Within TASK, an O vacancy near the interface of amorphous SiO2 on amorphous InGaZnO4 (1.2 Å into the amorphous InGaZnO4 from interface 2) (remark: one site in one model; includes a wider rearrangement of the stack; a lower structure may be missing; the same calculation in HSE06 missed its lab check) is found to have a transition level above valence band of amorphous InGaZnO4 (+2/0) of 1.02 eV. Within HSE06 hybrid DFT, a near-interface O vacancy with added NH, for a-Al2O3 on a-InGaZnO4 (1.5 Å into the a-InGaZnO4 from interface 1) (remark: one site in one model; one charge is only metastable; the glass itself may hold the carrier; this method missed its lab check) is found to have a transition level above valence band of amorphous InGaZnO4 (+2/+1) of 2.99 eV. an O vacancy near the interface of amorphous HfO2 on amorphous InGaZnO4 (0.1 Å into the amorphous InGaZnO4 from interface 2, at a site bonded to 2 Hf + 1 In + 1 Zn) was studied in TASK (remark: one site in one model; one charge is only metastable; the glass itself may hold the carrier; a nearby site is lower; a lower state of another sort isn't counted; a lower structure may be missing; the same calculation in HSE06 missed its lab check), where its transition level above valence band of amorphous InGaZnO4 (+2/0) equals 3.12 eV.